First-principles data

We ran r2SCAN fit to orders on Cu5Fe3Cr2S10 in P1 (transition: Néel) and found that its Curie-Weiss temperature from energy mapping is -1160 K.

When CaMgC in Pnma, No. 62 is calculated with r²SCAN, the net magnetization is 0.0 μB per atom.

When MnB$_{2}$O$_{4}$ in I422, No. 97 is calculated with r2SCAN+U, the D$_{calc}$ is 3.81 g/cm3.

When Rb$_{2}$CuCrCl$_{6}$ in P-3m1, No. 164 is calculated with r2SCAN+U, the D$_{calc}$ is 3.28 g/cm3 and the formation energy with respect to competing phases is 16 meV/atom.

We ran r²SCAN on Na$_{15}$U$_{2}$P$_{3}$ in P-3m1, No. 164 (remark: the magnetic order is undecided) and found that its net magnetization is 0.2 μB per atom.

We ran r²SCAN on La$_{4}$Ga$_{9}$Ge in Amm2, No. 38 and found that its D$_{calc}$ is 6.68 g/cm3, its formation energy with respect to competing phases is 1 meV/atom and its N(E$_{F}$) is 0.25 per eV per atom.

We ran GGA-PBE on Ba4Bi2O in I4/mmm and found that its theoretical minimum vertical gap between the valence and conduction bands is 0.60 eV.

We ran r2SCANh on CrNbVO6 in Pna21 and found that its r²SCANh bandgap E$_{g}$ is 1.80 eV and its minimum direct gap minus fundamental gap from r2SCANh is 0.10 eV.